{"formula": "gaseous InClI", "case": "name: chloroiodoindium", "xc": "binary-encounter-Bethe (BEB) theory on Hartree-Fock orbitals with an ωB97M-V threshold", "remark": "not checked against measurements", "electron-impact ionization rate coefficient (Maxwellian electrons, kT = 2 eV) [m³/s]": 5.5e-16, "electron-impact ionization rate coefficient (Maxwellian electrons, kT = 3 eV) [m³/s]": 4e-15, "electron-impact ionization rate coefficient (Maxwellian electrons, kT = 5 eV) [m³/s]": 2.3e-14, "electron-impact ionization rate coefficient (Maxwellian electrons, kT = 10 eV) [m³/s]": 1e-13}
{"formula": "amorphous InGaZnO4 with a low mass density of 4.75 g cm⁻³", "case": "Ga atom (with a share of the trapped electrons; neighbours O at 1.89, 1.90 and 2.03 Å; nearest metal In at 2.71 Å; 2.91 Å from the defect) at an O vacancy holding one H (charge -1; as H on metal; the missing O was bonded to 2 Ga and 1 Zn; nearest metals Zn at 1.7 Å, Ga at 1.7 Å, Ga at 2.9 Å, Ga at 3.5 Å and In at 3.8 Å)", "xc": "r²SCAN", "remark": "such values missed their lab check; a learned potential made the glass; metals trap two of the electrons, and in HSE06 such forms are almost never as stable as charge +1; the sign means little, as η is near 1", "quadrupole coupling C_Q of ⁷¹Ga [MHz]": 17.8, "field-gradient asymmetry η": 0.89}